With DFT (r2SCAN), we obtain for a (001)-oriented surface of monoclinic zirconium titanium oxide (ZrTiO4) in No. 12 (14.5 Å thick film) an ionization energy of 7.18 eV.
With DFT (PBEsol), we obtain for the Cu_Zn defect (site 2 of 2) in trigonal magnesium cadmium zinc oxide (MgCd3Zn2O6) in No. 156 (with 16.7% copper) a net spin moment of the cell of 1.081 μB and a largest spin moment on one atom of 0.602 μB.
With DFT (PBEsol), we obtain for N substituting for O (4-fold site) in Ba2ZrPbO6 in I4/m (8.33% N) a net spin moment of the cell of 1 μB and a largest spin moment on one atom of 0.648 μB.
Calculations on a (001)-oriented surface of cubic Ni in No. 225 (8.7 Å thick film) with DFT (PBE) yield a work function of 4.95 eV. When it is measured, the work function is 5.22 eV ((001) face).